Computed values

| Crystal | Space group | System | Theory | sum of Al atomic spin populations [electrons] | sum of H atomic spin populations [electrons] | sum of O atomic spin populations [electrons] |
|---|---|---|---|---|---|---|
| alpha-aluminum oxide | R3̄c, No. 167 | hydrogen–vacancy complex (Hᵢ–V_Al), spin-1/2 center with charge -1 and roughly C1 symmetry | PBEsol on HSE06 geometries | 0.00 | 0.00 | 1.00 |